Calculated properties

We ran r²SCAN+rVV10 on CsCuNpTe3 (space group Cmcm) and found that its mean Bader basin volume (Cs) is 38.3 Å³, its mean Bader basin volume (Cu) is 16.5 Å³, its mean Bader basin volume (Np) is 21.7 Å³ and its mean Bader basin volume (Te) is 43.5 Å³.
When triclinic C13H8AgF3N2O3S2 (space group P-1) is calculated with r²SCAN+rVV10, the mean Bader basin volume (Ag) is 22.0 Å³, the mean Bader basin volume (C) is 9.8 Å³, the mean Bader basin volume (O) is 17.1 Å³, the mean Bader basin volume (N) is 13.1 Å³, the mean Bader basin volume (H) is 6.1 Å³ and the mean Bader basin volume (S) is 13.5 Å³.
When tetragonal RaLaNiRuO6 (space group I-4) is calculated with r²SCAN+U, the mean Bader basin volume (Ra) is 22.0 Å³, the mean Bader basin volume (La) is 18.4 Å³, the mean Bader basin volume (Ni) is 8.7 Å³, the mean Bader basin volume (Ru) is 9.7 Å³ and the mean Bader basin volume (O) is 11.7 Å³.
We ran r2SCAN on orthorhombic SrPd5Sb2 (space group Immm) and found that its mean Bader basin volume (Sr) is 19.1 Å³, its mean Bader basin volume (Pd) is 19.9 Å³ and its mean Bader basin volume (Sb) is 21.4 Å³.
We ran r²SCAN+rVV10 on orthorhombic Ba2InN (space group Cmcm) and found that its mean Bader basin volume (Ba) is 28.6 Å³, its mean Bader basin volume (In) is 41.7 Å³ and its mean Bader basin volume (N) is 19.1 Å³.
When VPd14Pt (space group P4/mmm) is calculated with r2SCAN, the mean Bader basin volume (V) is 10.0 Å³, the mean Bader basin volume (Pd) is 15.1 Å³ and the mean Bader basin volume (Pt) is 16.6 Å³.
When orthorhombic Pd3Pt2Sb (space group Cmmm) is calculated with r2SCAN, the mean Bader basin volume (Pd) is 14.8 Å³, the mean Bader basin volume (Pt) is 17.4 Å³ and the mean Bader basin volume (Sb) is 15.7 Å³.
We ran r2SCAN on monoclinic Mg4Ga5 (space group C2/m) and found that its mean Bader basin volume (Mg) is 7.3 Å³ and its mean Bader basin volume (Ga) is 28.5 Å³.
When orthorhombic Sc3MgIn (space group Cmcm) is calculated with r2SCAN, the mean Bader basin volume (Sc) is 16.9 Å³, the mean Bader basin volume (Mg) is 16.7 Å³ and the mean Bader basin volume (In) is 44.1 Å³.
We ran r2SCAN on rhombohedral Mg2Ir3Ge (space group R-3m) and found that its mean Bader basin volume (Mg) is 5.8 Å³, its mean Bader basin volume (Ir) is 23.7 Å³ and its mean Bader basin volume (Ge) is 13.6 Å³.
When orthorhombic Cs2AgAlSb2 (space group Ibam) is calculated with r²SCAN+rVV10, the mean Bader basin volume (Cs) is 39.4 Å³, the mean Bader basin volume (Ag) is 23.5 Å³, the mean Bader basin volume (Al) is 10.7 Å³ and the mean Bader basin volume (Sb) is 44.2 Å³.
We ran r2SCAN on tetragonal Sc2Ni3CuSi4 (space group P-4m2) and found that its mean Bader basin volume (Sc) is 10.9 Å³, its mean Bader basin volume (Ni) is 15.1 Å³, its mean Bader basin volume (Cu) is 13.4 Å³ and its mean Bader basin volume (Si) is 14.4 Å³.
When rhombohedral CsRb2Au3P2 (space group R-3m) is calculated with r²SCAN+rVV10, the mean Bader basin volume (Cs) is 37.5 Å³, the mean Bader basin volume (Rb) is 26.7 Å³, the mean Bader basin volume (Au) is 27.0 Å³ and the mean Bader basin volume (P) is 29.4 Å³.
We ran r2SCAN on K3Ba2CeO6 (space group C2/m) and found that its mean Bader basin volume (K) is 20.6 Å³, its mean Bader basin volume (Ba) is 24.9 Å³, its mean Bader basin volume (Ce) is 16.1 Å³ and its mean Bader basin volume (O) is 17.8 Å³.
We ran r2SCAN on tetragonal Nb5CrRu4 (space group P4/mmm) and found that its mean Bader basin volume (Nb) is 13.8 Å³, its mean Bader basin volume (Cr) is 13.2 Å³ and its mean Bader basin volume (Ru) is 18.5 Å³.
We ran r2SCAN on monoclinic Na3BiCd2O6 (space group C2/m) and found that its mean Bader basin volume (Na) is 8.2 Å³, its mean Bader basin volume (Bi) is 12.7 Å³, its mean Bader basin volume (Cd) is 14.6 Å³ and its mean Bader basin volume (O) is 15.0 Å³.